Si7 Sn1 (space group P21/m) was studied in DFT (LDA), where its mean atomic volume equals 21 Å3/atom.

Within PET-OMAD-S (machine-learned potential), Ge5 Si3 Sn2 (space group Imm2) (+1% biaxial strain in the (001) plane) is found to have a mean atomic volume of 24 Å3/atom.